DFT results

Cu_i in amorphous La2O3, charge q = +1, average of all cells / RPA on r²SCAN's orbitals (remark: not checked against measurements; a learned potential made the glass; a lower path may be missing; from 1 of 3 cells) / shift relative to r2SCAN in the migration barrier over 10 Å from the lowest site: 0.11 eV